Task: estimate the RPBE on r2SCAN geometries result for the N recoil in BN (space group F-43m, no. 216) (bonded to 4 B, 184-atom cell at 0 K, kicked along [0.17 -1 0.01], 48° from pointing at a bonded neighbour, on a line that passes 0.6 Å from the N atom 3.6 Å ahead, one trajectory after a recoil of 29.7 eV) (remark: not checked against measurements).
Answer: max. PE over trajectory frames (perfect lattice taken as zero) 25.23 eV

Q: What does r2SCAN molecular dynamics give for the Se recoil in WSe2 (2H polytype, bonded to 3 W, 150-atom cell at 0 K, at r2SCAN+rVV10's lattice, kicked about 3° off [000-1], 128° from pointing at a bonded neighbour, on a line that passes 0.2 Å from the W atom 4.9 Å ahead, one trajectory after a recoil of 46.9 eV)?
A: The excess potential energy over the defect-free crystal at t = 6.35 fs is 2.02 eV, the excess potential energy over the defect-free crystal at t = 8.5 fs is 3.05 eV, the excess potential energy over the defect-free crystal at t = 12.89 fs is 5.26 eV, the excess potential energy over the defect-free crystal at t = 18.56 fs is 8.64 eV, the excess potential energy over the defect-free crystal at t = 27.06 fs is 15.80 eV and the excess potential energy over the defect-free crystal at t = 40.88 fs is 30.14 eV.

Q: What does PBEsol on r2SCAN geometries give for the N recoil in Si2N2O (sinoite structure, axes c < b < a, bonded to 3 Si, 200-atom cell at 0 K, kicked along [0.24 -0.08 -1], 35° from pointing at a bonded neighbour, on a line that passes 1.0 Å from the Si atom 1.4 Å ahead, one trajectory after a recoil of 20.6 eV) (remark: not checked against measurements)?
A: The max. PE over trajectory frames (perfect lattice taken as zero) is 15.91 eV.

Q: What does r²SCAN give for a recoiling N atom in GaN (space group P63mc) (wurtzite structure, bonded to 4 Ga, 192-atom cell at 0 K, kicked about 3° off [10-10], 59° from pointing at a bonded neighbour, on a line that passes 0.5 Å from the Ga atom 3.7 Å ahead, one trajectory after a recoil of 20.6 eV) (remark: not checked against measurements)?
A: The max. PE over trajectory frames (perfect lattice taken as zero) is 16.63 eV.

Q: What does r2SCAN molecular dynamics give for a recoiling Ga atom in InGaAs2 (CuAu-ordered zinc blende structure, bonded to 4 As, 144-atom cell at 0 K, kicked along [0.32 -1 -0.62], 23° from pointing at a bonded neighbour, on a line that passes 1.0 Å from the As atom 2.3 Å ahead, one trajectory after a recoil of 24.8 eV)?
A: The excess potential energy over the defect-free crystal at t = 654.65 fs is 13.33 eV, the excess potential energy over the defect-free crystal at t = 982.46 fs is 11.74 eV and the excess potential energy over the defect-free crystal at t = 1469.96 fs is 9.47 eV.

Q: What does r²SCAN give for the As recoil in AlAs (space group F-43m, no. 216) (bonded to 4 Al, 144-atom cell at 0 K, kicked along [-0.2 -1 -0.57], 29° from pointing at a bonded neighbour, on a line that passes 1.2 Å from the Al atom 2.1 Å ahead, one trajectory after a recoil of 29.7 eV) (remark: not checked against measurements)?
A: The max. PE over trajectory frames (perfect lattice taken as zero) is 24.20 eV.

Task: estimate the HSE06 on r2SCAN geometries result for the S recoil in WS2 (2H polytype, bonded to 3 W, 150-atom cell at 0 K, at r2SCAN+rVV10's lattice, kicked about 3° off [10-10], 65° from pointing at a bonded neighbour, on a line that passes 1.4 Å from the W atom 3.7 Å ahead, one trajectory after a recoil of 24.8 eV) (remark: not checked against measurements; may be off, as a trajectory didn't conserve energy well).
Answer: max. PE over trajectory frames (perfect lattice taken as zero) 20.83 eV